Calculated properties

The band of the rock of SiH3 bonded to O (2 modes per cell) at the reacting site before the step O-SiH3* + H2O → O-SiH2(OH)* + H2 (earlier: SiH3(NiPr2) binds at O-H and loses NiPr2 as HNiPr2) on Q³ α-cristobalite SiO2(101) surface (4.9 SiOH nm⁻²) (cell covering 1.6 square nanometres) was studied in r²SCAN+rVV10 (remark: such values missed their lab check in r2SCAN+rVV10), where its harmonic freq. (intensity-weighted avg.) equals 744 cm-1 and its harmonic wavenumber ν̃ of the deuterated analogue (D instead of H) equals 560 cm-1.
The band of the antisymmetric deformation of CH3 bonded to Si (2 modes per cell) at the reacting site after the step SiH3CH3(g) → SiH2CH3* + H* (at neighbouring atoms of two dimers in one row (bare Si and bare Ge)) on pristine Si(001)(2×1) (cell covering 2.4 square nanometres) was studied in rev-vdW-DF2 (remark: the product may have lower forms), where its harmonic freq. (intensity-weighted avg.) equals 1396 cm-1.
The band of the twist of CH2 bonded to C and N (3 modes per cell) at the reacting site after the step N-H* + Hf(NEtMe)4 → N-Hf(NEtMe)3* + HNEtMe on β-Si3N4(0001) with 6.0 NH2/nm² and 6.0 NH/nm² (cell covering 1.5 square nanometres) was studied in rev-vdW-DF2 (remark: such values missed their lab check in r2SCAN+rVV10; the product may have lower forms), where its harmonic freq. (intensity-weighted avg.) equals 1277 cm-1.
Within r²SCAN+rVV10, the band of the bend of OH bonded to Hf (one mode per cell) at the reacting site before the step O-H* + HfCl4 → O-HfCl3* + HCl on hydroxylated monoclinic HfO2(-111) with terminal and bridging OH densities of 2.3 and 2.3 nm⁻² respectively (cell covering 1.3 square nanometres) (remark: such values missed their lab check in r2SCAN+rVV10) is found to have a harmonic vibrational wavenumber ν̃ of 692 cm-1.
The band of the symmetric N-C stretch of CH3 bonded to N (mixed with the rock of CH3 bonded to N; one mode per cell) at the reacting site after the step SiMe3(NMe2) → SiMe3* + NMe2* on clean alpha-Al2O3 (0001) (cell covering 1.4 square nanometres) was studied in rev-vdW-DF2 (remark: such values missed their lab check in r2SCAN+rVV10; the product may have lower forms), where its harmonic vibrational wavenumber ν̃ equals 967 cm-1.